DFT results

Crystal & System & Theory & Remark & Result \\
\hline
single-layer HfSe$_{2}$ stacked on polar single-layer CuInP$_{2}$Se$_{6}$ & √3×√3 on 1×1, 30° rotation, polar layer bearing the strain, dipole-toward-HfSe$_{2}$ state minus dipole-away-from-HfSe$_{2}$ state & optB86b-vdW & not checked against measurements; sensitive to the choice of valence shells & energy change ΔE -0.55 meV Å⁻² \\
monolayer GaSe-type InS on a polar monolayer of α-In2Se3-type In2S3 & 1×1 on 1×1 cells, the polar layer strained to fit, as the polar layer's dipole switches from away from GaSe-type InS to toward it & optB86b-vdW & not checked against measurements & energy change ΔE 0.66 meV Å⁻²; change in the vacuum electrostatic potential offset V$_{top}$ − V$_{bottom}$ 2.783 V; change in the mean electrostatic potential at GaSe-type InS's atoms relative to the polar layer's 1.348 V \\
ML PtS$_{2}$/ML Al$_{2}$Te$_{3}$ vdW heterostructure (Al$_{2}$Te$_{3}$ in the polar α-In$_{2}$Se$_{3}$ phase) & 2×2 on √3×√3R30° supercell, mismatch taken by the polar layer, difference toward-PtS$_{2}$ minus away-from-PtS$_{2}$ dipole & rev-vdW-DF2 & not checked against measurements; rough, as the gap is nearly or fully closed; sensitive to the choice of valence shells & energy change ΔE 0.40 meV Å⁻² \\
ML SnS$_{2}$/ML Ga$_{2}$Se$_{3}$ vdW heterostructure (Ga$_{2}$Se$_{3}$ in the polar α-In$_{2}$Se$_{3}$ phase) & 1×1 on 1×1 unit cells, polar layer strained to match, value with its dipole toward SnS$_{2}$ minus value with it pointing away & optB86b-vdW & not checked against measurements; rough, as the gap is nearly or fully closed; sensitive to the choice of valence shells & energy change ΔE -0.55 meV Å⁻² \\
ML SnS$_{2}$/ML Al$_{2}$Se$_{3}$ vdW heterostructure (Al$_{2}$Se$_{3}$ in the polar α-In$_{2}$Se$_{3}$ phase) & 1×1 on 1×1 unit cells, polar layer strained to match, value with its dipole toward SnS$_{2}$ minus value with it pointing away & rev-vdW-DF2 & not checked against measurements; rough, as the gap is nearly or fully closed; sensitive to the choice of valence shells & energy change ΔE -0.84 meV Å⁻² \\